1. FePbGe (space group P42/mcm): MS-PBEl (remark: doubtful: it includes the strain energy of another functional's geometry) configurational energy (Ima2 ordering taken as zero) -5.620 meV per atom